{"compound": "gaseous CrO2H(NMe2)⁺", "system": "doublet, rearranged, cation of: (dimethylamido)hydridodioxochromium", "method": "ωB97X-D3(BJ)", "minimum Cr-O distance [Å]": 1.518, "minimum Cr-H distance [Å]": 2.540, "r(Cr-N) [Å]": 1.889}